compound, space group, theory, remark, energy of mixing from InGaAs2 and AlGaAs2 in the R3m structure [meV/atom]
monoclinic Ga3In2AlAs6, Cm, HSE03, doubtful: it includes the strain energy of another functional's geometry, -2.126